Simulation summary

[r2SCAN with semicore states] amorphous InGaZnO4, Zn atom (bonded to 4 O at 1.97 to 2.06 Å), defect-free, quenched sample 2 (remark: such values missed their lab check; a learned potential made the glass): quadrupole coupling C_Q of ⁶⁷Zn = -20.2 MHz